Computed values

Y6ZnAg in I4/mmm by LDA → mean atomic volume 25.6 Å^3/atom
Bi2MgO4 in C2/m by optB86b-vdW → calculated minimum vertical band gap 2.572 eV
oxygen difluoride in I41/amd by HSE06+D3(BJ) → calculated minimum vertical band gap 6.314 eV
Bi3Al2Ga in Pmn21 by vdW-DF3-opt2 (remark: doubtful: it includes the strain energy of another functional's geometry) → ΔE_f 0.06 eV/atom